First-principles data

At the r2SCAN+rVV10 level, substitutional Mn on the Si site (Mn_Si) in rhombohedral Ge3Si (space group R-3, rhombohedral) (1 in 16) shows a near-Fermi-level density of states (DOS, window half-width ≈ 0.4 eV) of 0.123 states/eV per atom, a spin polarization near the Fermi level of 8.36 %, a net spin magnetic moment per cell of 3.749 μ_B and a largest local magnetic moment (spin contribution) of 3.662 μ_B.
At the v2-sregTM level, CrIr4Ru (space group Amm2) shows a near-Fermi-level density of states (DOS, window half-width ≈ 0.4 eV) of 0.858 states/eV per atom.
According to HSE06, tetragonal Cu5AlP (copper aluminum phosphide) (space group P4/mmm, tetragonal) has a near-Fermi-level density of states (DOS, window half-width ≈ 0.4 eV) of 0.229 states/eV per atom.
According to HSE06, As substituting for Sb in Au5AgSb (space group P4/mmm) (1 in 4) has a near-Fermi-level density of states (DOS, window half-width ≈ 0.4 eV) of 0.312 states/eV per atom.
At the r2SCAN+SOC level, Cu substituting for Au in PtAuGa2 (space group P-3m1) (1 in 9) shows a near-Fermi-level density of states (DOS, window half-width ≈ 0.4 eV) of 0.344 states/eV per atom.
At the HSE12s level, substitutional Cu on the Pd site (Cu_Pd) in orthorhombic SrPdAuGa2 intermetallic (space group Cmme, orthorhombic) (1 in 6) shows a near-Fermi-level density of states (DOS, window half-width ≈ 0.4 eV) of 0.398 states/eV per atom.
At the LDA level, substitutional Si on the Ga site (Si_Ga) (8-fold site) in tetragonal CaRhGa3 intermetallic (space group I4mm, tetragonal) (1 in 15) shows a near-Fermi-level density of states (DOS, window half-width ≈ 0.4 eV) of 0.479 states/eV per atom.
At the HSE06 level, Sr2ZnGa2 (space group C2/m) shows a near-Fermi-level density of states (DOS, window half-width ≈ 0.4 eV) of 0.492 states/eV per atom.
According to r2SCAN, tetragonal HfVO4 (hafnium vanadium oxide) (space group I41md, tetragonal) has a near-Fermi-level density of states (DOS, window half-width ≈ 0.4 eV) of 0.251 states/eV per atom, a spin polarization near the Fermi level of 99.95 % and a largest local magnetic moment (spin contribution) of 1.036 μ_B.
According to PBEsol, cubic PtSSb (space group P213, cubic) has a near-Fermi-level density of states (DOS, window half-width ≈ 0.4 eV) of 0.420 states/eV per atom.
According to HSEsol, Hf3Zr6Ti3Fe2Se4 (space group P31m) has a near-Fermi-level density of states (DOS, window half-width ≈ 0.4 eV) of 0.505 states/eV per atom.
At the HSEsol level, Zr substituting for Mg in AlB2-type MgB2 (space group P6/mmm) (4.17% Zr) shows a near-Fermi-level density of states (DOS, window half-width ≈ 0.4 eV) of 0.174 states/eV per atom.
At the BLYP level, tetragonal Sr4RhAu intermetallic (space group P4/mmm, tetragonal) shows a near-Fermi-level density of states (DOS, window half-width ≈ 0.4 eV) of 0.456 states/eV per atom.
At the PBEsol+SOC level, rhombohedral Pt2NiAl3 intermetallic (space group R3m, rhombohedral) shows a near-Fermi-level density of states (DOS, window half-width ≈ 0.4 eV) of 0.512 states/eV per atom.
According to LDA, orthorhombic SrMg5In6 intermetallic (space group Cmmm, orthorhombic) has a near-Fermi-level density of states (DOS, window half-width ≈ 0.4 eV) of 0.408 states/eV per atom.
At the PBEsol level, substitutional Pb on the In site (Pb_In) (site 3 of 3) in orthorhombic Ba2Ag3In4Ga intermetallic (space group C222, orthorhombic) (1 in 12) shows a near-Fermi-level density of states (DOS, window half-width ≈ 0.4 eV) of 0.537 states/eV per atom.